Calculated properties

formula	symmetry	case	method	result
Lu2Mn3NiSi4	C222	-	HSE06 hybrid DFT	density of states within about 0.2 eV of the Fermi level 0.334 states/eV per atom; spin polarisation near the Fermi level -38.19 %; largest spin moment on one atom 4.029 μB
tetragonal Cd2ScGe	P4/mmm	same cell size and shape as Mg2ScGe	r2SCAN meta-GGA	density of states within about 0.2 eV of the Fermi level 0.322 states/eV per atom; Drude plasma energy (mean over directions) 5.641 eV; Drude plasma energy (in the basal plane) 5.855 eV; Drude plasma energy (along c) 5.185 eV; resistivity times mean free path, ρλ (mean over directions) 14.05 10⁻¹⁶ Ω m²; resistivity times mean free path, ρλ (in the basal plane) 13.22 10⁻¹⁶ Ω m²
tetragonal Co2ZrGe2	I4/mmm	ε_biax = +0.8% in the (110) plane	HSE03	density of states within about 0.2 eV of the Fermi level 0.362 states/eV per atom; energy relative to the unstrained cell 2.193 meV/atom; mean in-plane stress, positive in tension 2.963 GPa
V2Co3	Immm	at 12 GPa	r2SCAN meta-GGA	density of states within about 0.2 eV of the Fermi level 1.042 states/eV per atom